crystal & symmetry & case & theory & remark & isotropic hyperfine parameter a for zirconium-91 [MHz] \\
\hline
ordered Hf$_{0.5}$Zr$_{0.5}$O$_{2}$ & Pc & defect pair of lanthanum at the hafnium position and silicon at the hafnium position (La$_\text{Hf}$–Si$_\text{Hf}$), polar orthorhombic phase, Hf and Zr in alternate (001) planes, charge 0, spin 1/2, about C1 symmetry, nucleus: Zr with 7 O at 2.06 to 2.33 Å, 2.17 Å from the atom with the most spin & HSE06 hybrid DFT & a lower, rearranged state exists; the isotropic part is numerically unsure by about 3 MHz; the isotropic part lacks core polarization & -0.07 \\
monoclinic zirconia & P2$_{1}$/c & defect pair of fluorine at the oxygen position and silicon at the zirconium position (F$_\text{O}$–Si$_\text{Zr}$), charge 0, spin 1/2, on the O site with 4 Zr at a mean 2.21 Å, about C1 symmetry, nucleus: Zr with 7 O at 2.05 to 2.28 Å, 3.43 Å from the atom with the most spin & HSE06 hybrid DFT & this charge is never the stable one; the isotropic part is numerically unsure by about 3 MHz; the isotropic part lacks core polarization & -7.83 \\